When cubic Y2RhGa (Fm-3m) is calculated with r²SCAN, the shear elastic modulus is 33 GPa and the Young's modulus E is 88 GPa.
When a neutral vacant Au site in hexagonal Au2CdIn2 (P63/mmc) is calculated with r²SCAN, the change in net magnetic moment per vacancy is 0.00 μB.